At the r2SCAN ΔSCF on HSE06 geometries level, an O atom (bonded to 1 Ga at 1.86 Å, 1 Zn at 1.99 Å and 2 In at 2.32 to 2.37 Å; 3.1 Å from the defect's centre; 3.1 Å into the amorphous InGa3Zn2O8 from the interface) at C on O's site with added H (charge +3; 0.7 Å into the amorphous InGa3Zn2O8 from the interface) in a stack of amorphous HfO₂ on an amorphous InGa₃Zn₂O₈ substrate (remark: atoms' shifts narrowly missed their lab check; one small model of the interface; includes a wider rearrangement of the stack; atoms move off their sites; a lower structure may be missing) shows a core-level O 1s binding-energy shift (relative to the same atom without the defect) of 0.45 eV.
According to HSE06 ΔSCF on r2SCAN+rVV10 geometries, an O atom (bonded to C, and to Al of the surface) of intact adsorbed MeCHO on amorphous Al2O3 with 7.2 OH per nm² (coverage 0.90 per nm²) (remark: not checked against measurements; one small patch, and a learned potential made the glass; the surface is metastable, as it has a lower form; at best metastable, as a reacted form is lower; less sure, as electrons probably drifted into a level that the hole pulls down) has a core-level O 1s binding-energy shift (relative to O bonded to C in gaseous MeCHO) of 0.49 eV.
At the r2SCAN ΔSCF on r2SCAN+rVV10 geometries level, an O atom (bonded to C) of intact adsorbed Mo(CO)6 on hydroxylated m-HfO₂(1̄11) with terminal and bridging OH coverages of 2.3 and 2.3 nm⁻² (surface concentration Γ = 0.76 nm⁻²) (remark: not checked against measurements; a bond of the surface opens) shows a core-level O 1s binding-energy shift (relative to O bonded to C in gaseous hexacarbonylmolybdenum) of -1.79 eV, an initial-state part of the O 1s shift (relative to O bonded to C in gaseous hexacarbonylmolybdenum) of -0.72 eV and a final-state (screening) part of the O 1s shift (relative to O bonded to C in gaseous hexacarbonylmolybdenum) of -1.07 eV.
At the r2SCAN ΔSCF on HSE06 geometries level, an O atom (bonded to 3 Hf at 2.02 to 2.18 Å; 3.6 Å from the defect's centre; 3.0 Å into the amorphous HfO2 from the interface) at an O vacancy (charge 0; 0.9 Å into the amorphous HfO2 from the interface) in a stack of HfO2 on Si(001) (remark: atoms' shifts narrowly missed their lab check; one small model of the interface) shows a core-level O 1s binding-energy shift (relative to the same atom without the defect) of 0.06 eV.